Within PET-OMat-S (machine-learned potential), trigonal Co5Ir5Ru2 (space group #156) (ε_biax = +3% in the (10-10) plane) is found to have a mean atomic volume of 13.6 Å³ per atom.